[r2SCAN+rVV10] GeSe in the amorphous state, reaction Ge-Ge + HF → Ge-F + H-Ge of one molecule with one Ge-Ge bond, selected Ge–Ge bond, r = 2.62 Å, low TS energy, attacked Ge bound to 2 Se and 2 Ge, leaving Ge bound to 1 Se and 2 Ge at 81° and 101° to the bond (remark: a learned potential made the glass): change in zero-point energy on forming the prereaction complex from the gas-phase molecule and the empty glass = 0.03 eV
[r2SCAN+rVV10] a-SiCN:H with 21 at.% H (modeled as Si46N32C26H28), reaction Si-H + HBr → Si-Br + H2 of one molecule with one Si-H bond, at one 1.49 Å bond picked for a low product, with the attacked Si bonded to 1 H, 2 N and 1 C, and the leaving H to 1 Si, before the molecule comes (remark: the glass is a bond-switching model): net atomic charge on the attacked Si (Bader) = 2.87 e, Bader charge of the leaving hydrogen = -0.67 e